{"compound": "oxygen vacancy with incorporated nitrogen near the interface between amorphous HfO₂ and the amorphous SiO₂ beneath it", "system": "0.3 Å deep in a-HfO₂, measured from interface 1", "method": "HSE06 hybrid DFT", "remark": "one site in one model; a metastable level; this method missed its lab check", "Fermi level above the amorphous HfO₂ VBM at which charge states +1 and 0 have equal formation energy [eV]": 1.68, "Fermi level above the amorphous HfO₂ VBM at which charge states 0 and -1 have equal formation energy [eV]": 1.57}
{"compound": "O vacancy near the amorphous HfO₂/amorphous Al₂O₃ interface", "system": "distance to interface 1 = 1.9 Å, in a-HfO₂, Hf coordination number 3", "method": "HISS", "remark": "one site in one model; a metastable level in HSE06; the glass itself may hold the carrier; the defect moves or rebonds away from this site; a lower structure may be missing; the same calculation in HSE06 missed its lab check", "Fermi level above the amorphous HfO₂ VBM at which charge states +2 and +1 have equal formation energy [eV]": 6.25}